* zincblende Si0.5Ge0.5 [F-43m], H interstitial defect complexed with a Si monovacancy, an ordered alloy, charge +1, C3v symmetry, atom: the defect's H, with 1 Ge as neighbours: r²SCAN (remark: the cell may be too small) H − D isotopic difference in harmonic zero-point vibrational energy (ZPVE) 54 meV